Simulation summary

| crystal | symmetry | system | theory | remark | result |
|---|---|---|---|---|---|
| a-SiO2 (4.1 OH/nm²) | - | reaction O-H* + ZrCp(NMe2)3 → O-Zr(C5H5)(NMe2)2* + HNMe2 (with further changes of bonds; ZrCp(NMe2)3 = (cyclopentadienyl)tris(dimethylamido)zirconium), 1.45 nm² cell, gas at 10 Pa | transition-state theory on r²SCAN+rVV10 | this method missed its lab check on sticking probabilities; an upper limit; no saddle was found; one patch of a glass that a learned potential made; the slab has a lower form | log10 of the reaction probability at 250 °C 0.0 |
| Cu(111) with Ni in a quarter of its top layer | - | - | r²SCAN+rVV10 | the added element's arrangement is assumed | work function 5.00 eV |
| hydroxylated monoclinic ZrO2(-111), with 4.5 bridging OH per nm² | - | reaction [C4H8O]H* + HfCl4 → [C4H8O]HfCl3* + HCl at a full inhibitor layer of butanal (bound by butanal + H* → C4H9O*; 3.0 per nm²), 1.33 nm² cell | optB88-vdW//r²SCAN+rVV10 | not checked against measurements; an unconfirmed saddle | E_TS − E(separated reactants) -1.16 eV; transition-state energy relative to the adsorbed state 0.24 eV |
| IGZO (InGaZnO4) | P2/m | Li_Zn-W_In pair, with its cations ordered, in its lowest form at each charge | HSE | not checked against measurements | relaxation volume for q = +2, E_F at the VBM 4.9 Å^3; relaxation volume of the defect with charge +2, electron chemical potential at the CBM 12.3 Å^3; formation energy shift per percent of tensile biaxial (001) strain, q = +2, at E_F = E_V 205 meV/%; first derivative of the defect formation energy with respect to tensile strain, [100] uniaxial stress, q = +2, Fermi level pinned at the top of the valence band -8 meV/% |